Simulation summary

Zr₂TiAl₃ in P6₃/mmc, no. 194, neutral Ti vacancy (V_Ti), cell size N_atoms = 36 by r2SCAN+SOC (remark: doubtful: the average over energy may be far from the value at the Fermi level itself, and can even change the other way) -> density of electronic states g(E) within roughly 0.4 eV on either side of the Fermi level 0.791 states/eV per atom